Calculated properties

InGaS2 in P63mc by PBE+D3(BJ) (remark: without LO-TO splitting) => top zone-centre optical mode 322 1/cm